Computed values

crystal & symmetry & system & method & result \\
\hline
diamond-cubic Ge & Fd-3m & I on Ge's site & DD-RSH-CAM & shortest I–Ge bond length, q = +2 2.78 angstrom; Δr(I) from the lattice site, q = +2 0.07 angstrom; shortest I–Ge bond length, q = +1 2.79 angstrom; Δr(I) from the lattice site, q = +1 0.07 angstrom; shortest I–Ge bond length, q = 0 2.73 angstrom; Δr(I) from the lattice site, q = 0 0.93 angstrom \\
GeAsSe & Pnna, No. 52 & I incorporated on the Se sublattice & DD-RSH-CAM & shortest I–Ge bond length, q = +1 2.62 angstrom; Δr(I) from the lattice site, q = +1 0.13 angstrom; shortest I–Ge bond length, q = -1 2.55 angstrom; Δr(I) from the lattice site, q = -1 0.22 angstrom \\